[GGA-PBEsol] Al5GaP6 (P31m): energy of mixing ΔE_mix (reference states: GaP and AlP, both in space group P63mc) = 1.331 meV atom⁻¹
[GGA-PBE] monoclinic MoW₂Si₆ (C2/m, monoclinic), point defect V_W×, 27-atom simulation cell: N(E) within ~0.4 eV of EF = 0.153 states/eV per atom
[GGA-PBE] rhombohedral Sn₂CdZnO₆ (R3, rhombohedral) (remark: doubtful): hole conductivity effective mass (directional harmonic mean) = 2.624 mₑ
[GGA-PBE] monoclinic Cr₃Te₄ (C2/m, monoclinic), (110) face, 11.2 Å thin film: total magnetic moment per atom = 1.43 μB per atom
[DFT-LDA] beta-Ga2Se3 (Cc), neutral Ga vacancy (site 1 of 2), 30-atom cell (remark: doubtful: the moment doesn't fit the electron count, so bands are partly filled on this k-mesh): net spin magnetization integrated over the cell = 0.729 Bohr magnetons, max. atomic spin moment ms = 0.187 Bohr magnetons
[GGA-PBEsol] monoclinic Y₂CaTe₂Se₂ (P2/m, monoclinic): V/N = 30.4 Å3/atom
[GGA-PBE] Ta3CN2 (Amm2), (010) surface, 18.5 Å film: specific surface energy = 3.03 J/m^2
[GGA-PBEsol] monoclinic zirconium ditelluride (ZrTe₂) (C2/m, monoclinic): N(E) within ~0.4 eV of EF = 0.348 states/eV per atom, Drude ħω_p (rms average over x, y and z) = 3.175 eV, direction-averaged ρλ = 28.19 10⁻¹⁶ Ω m²
[PBE+D3(BJ)] hexagonal tungsten disulfide (WS₂) (P6₃/mmc, hexagonal), 2D sheet, 1 layer thick: mean nearest-neighbour distance = 2.411 Å, thickness excluding van der Waals radii = 3.155 Å, unit-cell edge length a = 3.158 Å
[GGA-PBEsol] cobalt blue (CoAl₂O₄), point defect V_O×, 56-atom simulation cell: net spin magnetization integrated over the cell = 0.000 Bohr magnetons, max. atomic spin moment ms = 2.308 Bohr magnetons
[r²SCAN] ThCr2Si2-type Ru₂BaAs₂, point defect Si_As, with 3.85% silicon: N(E) within ~0.4 eV of EF = 0.353 states/eV per atom
[optB86b-vdW] orthorhombic MoNb₂Si₆ (C222, orthorhombic), (001) face, 19.6 Å thin film (remark: doubtful: it includes the strain energy of another functional's geometry): specific surface energy = 2.43 J/m^2
[MACE-MPA-0 (machine-learned potential)] orthorhombic Ge₂N₂O (Cmc2₁, orthorhombic), (010) face, 8.8 Å thin film: specific surface energy = 1.44 J/m^2
[DFT-LDA] tetragonal MnFe (P4/mmm, tetragonal), (101) face, 7.9 Å thin film (remark: doubtful): electron work function = 5.04 eV
[GGA-PBE] gallium(II) sulfide (GaS), point defect V_Ga× in a sheet, 36-atom simulation cell (remark: doubtful): electron work function = 6.36 eV
[vdW-DF-cx] orthorhombic Nb₂TaC₃ (Immm, orthorhombic), (001) face, 14.3 Å thin film: N(E) within ~0.2 eV of EF = 0.415 states/eV per atom
[GGA-PBEsol] tetragonal Al₂CoRu (P4/mmm, tetragonal), (110) face, 4.1 Å thin film: mean nearest-neighbour distance = 2.429 Å, slab thickness between the outermost nuclei = 2.213 Å, closest atom–atom distance = 2.399 Å
[PBE+D3(BJ)] monoclinic SnZrSe₄ (P2/m, monoclinic): average spacing between neighboring layers = 5.968 Å
[r²SCAN] WGeSi (Cmmm), (100) surface, 7.0 Å film: electron work function = 4.40 eV
[AM05] monoclinic KSbP₂S₇ (C2, monoclinic), point defect V_S× (site 1 of 4), 33-atom supercell, referenced to the pure elements (remark: doubtful: it includes the strain energy of another functional's geometry): ΔEf = 0.58 eV
[DFT-LDA] sinoite (disilicon dinitride oxide), (010) face, 5.5 Å thin film: mean nearest-neighbour distance = 1.628 Å, slab thickness between the outermost nuclei = 4.190 Å, closest atom–atom distance = 1.605 Å
[GGA-PBE] tetragonal tin disulfide (SnS₂) (I4̄2d, tetragonal), (110) face, 12.2 Å thin film: ionization energy = 6.48 eV; vs measured: SnS2 (P-3m1): ionisation energy 6.44 eV (single crystal, 300 K, slight surface contamination, possible band bending, XPS)
[GFN1-xTB (tight binding)] monoclinic Ge₉SnSi₂ (Cm, monoclinic): energy of mixing ΔE_mix (reference states: Ge₃Si and Ge₃Sn, both in space group Cm) = -7.501 meV atom⁻¹
[Buckingham (force field)] rutile (titanium dioxide), (100) face, 9.3 Å thin film: specific surface energy = 2.10 J/m^2; vs measured: TiO2 (rutile, P42/mnm): mean surface energy 2.2 J/m² (calorimetry)